DFT results

When C14H14CdN2O5S2 (C2/c) is calculated with r2SCAN+rVV10, the electron eff. mass (9° off the (100) normal) is 2.1 m0, the me*[010] is 2.5 m0 and the me* at 9° from c is 7.8 m0.
We ran r²SCAN on UPb₂Li₃S₆ (C2/m) and found that its me*[010] is 9.4 m0 and its electron effective mass in a direction tilted 5 degrees from the a axis is 16 m0.
When Cu₃KP₃O₈F₆ (C2/c) is calculated with r²SCAN, the electron eff. mass (6° off the (100) normal) is 23 m0 and the me*[010] is 44 m0.
When LaC₆N₉ (Cmcm) is calculated with r²SCAN, the effective electron mass in the a direction is 0.97 m0, the me*[010] is 1.7 m0 and the me*[001] is 1.8 m0.